DFT results

[PBE] rhombohedral Bi, (11-20) slab, 11.3 Å thick: work function φ = 4.2 eV; vs lab value: Bi (R-3m): work function 4.25 eV (photoelectric)
[MACE-MPA-0+D3(BJ) (machine-learned potential)] ordered HfTe0.25Se1.5S0.25 [P3m1, #156]: volume per atom = 25 Å³/atom
[PBE] MoS2, P atom occupying a S lattice site in a sheet, P doping level: 7.14% (remark: doubtful: the moment doesn't fit the electron count, so bands are partly filled on this k-mesh): calculated largest spacing between adjacent energy levels near the Fermi level = 1.534 eV, calculated ε(lowest unoccupied) − ε(highest occupied) = 0.000 eV
[PBEsol+D3] ordered In0.5Ga0.5S, sheet (remark: doubtful): E_vac − E_VBM = 6.5 eV
[PBE] In3P2As [P3m1, #156], (11-20) slab, 6.3 Å thick: E_vac − E_VBM = 5.1 eV
[LDA] Bi2PCl2I [Pmn21], sheet, 2 layers: calculated E_g = 1.0 eV
[r2SCAN+D3(BJ)] rhombohedral Sb2Te3 [R-3m], Bi substituting for Te (3-fold site), 1 in 21 (remark: doubtful: the k-mesh, or the interpolation on it, may be too coarse): c = 30.97 Å
[TPSS] ordered WGe0.4Si1.6 [I4mm, #107], Nb atom occupying a W lattice site (site 5 of 5), Nb doping level: 20%: DOS near E_F (about ±0.4 eV) = 0.201 states/eV per atom
[MACE-MPA-0 (machine-learned potential)] WMoSi4 [P4/mmm], Mn substituting for W, 1 in 4: substitutional energy = 0.5 eV
[r2SCAN+rVV10] SnBiSbTe4 [R3m, #160]: directionally averaged hole effective mass (harmonic mean) = 0.070 m_0
[PBEsol] TaNbCN [P3m1]: DOS near E_F (about ±0.4 eV) = 0.561 states/eV per atom
[r2SCAN+D3(BJ)] alpha-TiCl3 [R-3, #148], sheet, 2-layer stack: mean distance to the closest neighbouring atom = 2.417 Å, out-of-plane distance between the outermost atoms = 8.631 Å, avg. interlayer spacing = 5.852 Å
[LDA] NbAs2 [C2/m, #12], (010) slab, 6.8 Å thick: work function φ = 4.8 eV
[PBE] NbNiAl2 [I-4m2], (100) surface, 7.6 Å film: mean distance to the closest neighbouring atom = 2.532 Å, extent of the slab's atomic coordinates along the surface normal = 6.130 Å, minimum distance between any two atoms = 2.443 Å
[PBE+D3(BJ)] 1T-TiSe2, sheet, 4-layer stack: cleavage energy E_cl = 0.6 J/m2
[PBE] ordered InP0.5Sb0.5 [R-3m, #166], Sn atom occupying a Sb lattice site, Sn doping level: 25%: DOS near E_F (about ±0.4 eV) = 0.430 states/eV per atom